DFT results

## N-terminated rock-salt TiN(111) / C54 TiSi2(001) junction, listed from the bottom up, matched at 7:3 surface cells, strained by up to 2.3%, each crystal's close-packed rows turned from the last one's by 18°, with a the shortest axis and c the longest
r²SCAN results
remark: an idealized interface; a lower structure may exist
net Bader charge per unit area of the lower TiN: -11.0 e/nm²
net charge per unit area of the upper TiSi2 from Bader analysis: 11.0 e/nm²